r2SCAN meta-GGA run on amorphous InGaZnO4 of low density (4.75 g/cm³), O atom (bonded to 1 In, 1 Ga and 1 Zn; 3.06 Å from the defect) at an O vacancy holding one H (charge +1; as H on metal; the missing O was bonded to 2 In and 1 Zn; nearest metals In at 2.1 Å, Zn at 2.5 Å, In at 2.6 Å, Zn at 2.9 Å and Zn at 3.7 Å) (remark: such values missed their lab check; a learned potential made the glass) finished: ¹⁷O QCC (C_Q) = 5.60 MHz, ηQ = 0.14